Calculated properties

With r2SCAN+rVV10, we obtain for the etch step (*O)3SiF + HF(g) + MeOH(g) → (*O)2SiF2 + *OH + CH3OH(g) (HF breaking the Si-O back bond, with MeOH as the proton's relay) on OH-terminated amorphous SiO2 (4.1 OH nm⁻²) (reacting Si: initial d(Si-F) = 1.58 Å, d(Si-O) = 1.60, 1.61, 1.63 Å, 1.63 Å bond broken, 1.45 nm² supercell) (remark: not checked against measurements; one patch of a glass that a learned potential made; one site of one small amorphous model; the reference surface relaxed to a lower form; the surface is metastable, as it has a lower form) a ΔE_ads of the co-adsorbed reactant pair (negative if favorable) of -1.40 eV, a ΣE(isolated products) − ΣE(isolated reactants) of -1.38 eV, a ΔE (separated reactants → adsorbed products) of -2.11 eV and an E_des of the gaseous product of 0.72 eV.
Calculations on the etch step (*N)SiF3 + HF(g) + NH3(g) → *NH + NH3(g) + SiF4(g) (HF breaking the last Si-N back bond, with NH3 as the proton's relay; once the site has reacted with 2 HF) on amorphous Si3N4 with 4.3 NH2 and 4.3 NH per nm² (at the Si that starts bonded to F at 1.57, F at 1.58, F at 1.59 and N at 1.68 Å, whose 1.68 Å bond breaks, 1.16 nm² cell) with RPBE//r2SCAN+rVV10 (remark: not checked against measurements; one patch of a glass that a learned potential made; one site of one small amorphous model; the reference surface relaxed to a lower form; the surface is metastable, as it has a lower form) yield a ΔE_ads of the co-adsorbed reactant pair (negative if favorable) of -0.83 eV.